Calculated properties

DFT (r2SCAN) run on Ti8C7N in P4332, (100) surface plane, slab: large finished: adsorption energy of H by r2SCAN = -0.45 eV